Calculated properties

Calculations on the reaction Rh(acac)(cod)* → Rh(CH3C(O)CHC(CH2)O)(cod)* + H* on Rh(111) precovered with 3.8 NH per nm² (1.57 nm² cell, acac: acetylacetonate, cod: 1,5-cyclooctadiene) with RPBE//rev-vdW-DF2 (remark: the barrier may be too high, as the path starts above the reactants' lowest state) yield a transition-state energy relative to that on the clean surface, both referenced to the gas phase of 1.21 eV.
With rev-vdW-DF2, we obtain for the reaction Ru(EtCp)2* + H* → Ru(EtCp)* + EtCpH* on Ru(0001) precovered with 5.0 H per nm² (1.59 nm² cell, EtCpH: 1-ethylcyclopentadiene) (remark: this method missed its lab check on clean surfaces' barriers; the search may have missed a lower arrangement of the layer; the clean surface's value is doubtful; only an estimate, as no saddle converged; the clean surface's cell may differ in width; it binds differently on the clean surface) a transition-state energy relative to that on the clean surface, both referenced to the gas phase of 0.49 eV.
Calculations on the reaction CoCp(CO)2* → Co(cyclo[CCHCHCHCH])(CO)2* + H* on Si-terminated CoSi2(111) precovered with 1.3 Co(Cp) per nm² (1.49 nm² cell) with r²SCAN+rVV10//rev-vdW-DF2 (remark: the same calculation in rev-vdW-DF2 missed its lab check on clean surfaces' barriers; the clean surface's cell may differ in width; it binds differently on the clean surface) yield a transition-state energy relative to that on the clean surface, both referenced to the gas phase of 0.29 eV.
Calculations on the reaction Mo((CH3)3CN)2(N(CH3)2)2* + O* → Mo(CH3C(CH2)(CH3)N)((CH3)3CN)(N(CH3)2)2* + OH* on Mo(110) precovered with 9.1 O per nm² (1.75 nm² cell) with optB88-vdW//rev-vdW-DF2 (remark: the same calculation in rev-vdW-DF2 missed its lab check on clean surfaces' barriers; the clean surface's cell may differ in width) yield a transition-state energy relative to that on the clean surface, both referenced to the gas phase of 2.29 eV.
Calculations on the reaction AlH(CH3)2* → Al(CH3)2* + H* on Al-terminated θ-CuAl2(001) precovered with 2.2 acac per nm² (1.83 nm² cell, acac: acetylacetonate) with r²SCAN+rVV10//rev-vdW-DF2 (remark: the same calculation in rev-vdW-DF2 missed its lab check on clean surfaces' barriers; the layer has a lower arrangement that the search missed; the surface itself rearranges; counts from the reactant's rearranged layer; the clean surface's cell may differ in width) yield a transition-state energy relative to that on the clean surface, both referenced to the gas phase of -0.10 eV.
Calculations on the reaction Ni(tmeda)Cl2* → Ni(CH3N(CH2)CH2CH2N(CH3)CH3)Cl2* + H* on Al/Ni-terminated NiAl(110) precovered with 12.2 Al per nm² (1.64 nm² cell, tmeda: tetramethylethylenediamine) with r²SCAN+rVV10//rev-vdW-DF2 (remark: the same calculation in rev-vdW-DF2 missed its lab check on clean surfaces' barriers; only an estimate, as no saddle converged; may be bound too weakly, as this method favours another spin; it binds differently on the clean surface) yield a transition-state energy relative to that on the clean surface, both referenced to the gas phase of -0.83 eV.
Calculations on the reaction Mo(CO)6* → Mo(CO)5* + CO* on Si-terminated tetragonal MoSi2(112) precovered with 2.4 Cl per nm² (1.65 nm² cell) with optB88-vdW//rev-vdW-DF2 (remark: the same calculation in rev-vdW-DF2 missed its lab check on clean surfaces' barriers; it binds differently on the clean surface; the clean surface's cell may differ in width) yield a transition-state energy relative to that on the clean surface, both referenced to the gas phase of 0.07 eV.
Calculations on the reaction Ir(EtCp)(cod)* → Ir(cyclo[CCH2CH2CHCHCH2CH2CH])(EtCp)* + H* on Ir(111) precovered with 0.6 (EtCp) per nm² (1.61 nm² cell, cod: 1,5-cyclooctadiene) with optB88-vdW//rev-vdW-DF2 (remark: the same calculation in rev-vdW-DF2 missed its lab check on clean surfaces' barriers; it binds differently on the clean surface) yield a transition-state energy relative to that on the clean surface, both referenced to the gas phase of 0.06 eV.
Calculations on SiH4* → SiH3* + H* on Si-terminated C54-TiSi2(111) with preadsorbed CH3CH(CH3)O at 4.4 nm⁻² (1.36 nm² cell) with RPBE//rev-vdW-DF2 (remark: the layer has a lower arrangement that the search missed; the surface itself rearranges; counts from the reactant's rearranged layer; the top may be too high, as its layer is in a higher form than the reactant's; the search may have missed a lower arrangement of the layer; the clean surface's value is doubtful; it binds differently on the clean surface) yield a transition-state energy relative to that on the clean surface, both referenced to the gas phase of 1.41 eV.
Calculations on the reaction SiH2Cl2* → SiHCl2* + H* on Ni/Si-terminated NiSi(111) precovered with 1.9 acac per nm² (1.54 nm² cell, acac: acetylacetonate) with r²SCAN+rVV10//rev-vdW-DF2 (remark: the same calculation in rev-vdW-DF2 missed its lab check on clean surfaces' barriers; it binds differently on the clean surface; the clean surface's cell may differ in width) yield a transition-state energy relative to that on the clean surface, both referenced to the gas phase of -0.37 eV.
With optB88-vdW//rev-vdW-DF2, we obtain for the reaction Sc(CH3NC(CH3)NCH2)* → Sc* + CH3NC(CH3)NCH2* on Al/Sc-terminated Al3Sc(111) precovered with 12.1 N per nm² (1.16 nm² cell) (remark: the same calculation in rev-vdW-DF2 missed its lab check on clean surfaces' barriers; the layer has a lower arrangement that the search missed; the surface itself rearranges; counts from the reactant's rearranged layer; the top may be too high, as its layer is in a higher form than the reactant's; may include a further rebuilding of the surface; only an estimate, as no saddle converged; it binds differently on the clean surface; the clean surface's value is doubtful) a transition-state energy relative to that on the clean surface, both referenced to the gas phase of -2.22 eV.